First-principles data

formula & functional & remark & Zr-Cl bond length in the transition state (breaking bond) [Å] & dTS(Cl-Al), forming bond [Å] & ν_imag of the transition state (magnitude, slab frozen) [cm-1] & net Bader charge on the adsorbate in the activated complex [e] & change in forward activation energy on including zero-point energy [eV] \\
\hline
Cl transfer from adsorbed CpZrCl3 to adsorbed AlCl3, giving CpZrCl2* + AlCl4*, on Al-terminated D0₂₃ ZrAl3(110) & rev-vdW-DF2 & further bonds break past the saddle & 3.12 & 2.54 & 82 & -2.46 & -0.01 \\